Calculated properties

compound & space group & functional & average distance from Pd to its 5 nearest neighbors [angstrom] & average distance from Pt to its 5 nearest neighbors [angstrom] \\
\hline
Ni$_3$PtPdGeSi$_3$ & Pm & DFT-r2SCAN & 2.531 & 2.504 \\